DFT results

DFT-PBEsol run on Fe3CuCo4Mn4Ni4 (space group I4mm, #107) (remark: doubtful: it includes the strain energy of another functional's geometry) finished: FeCoMnNi–CuCoMnNi mixing energy (P4mm endmembers as reference) = -8.168 meV/atom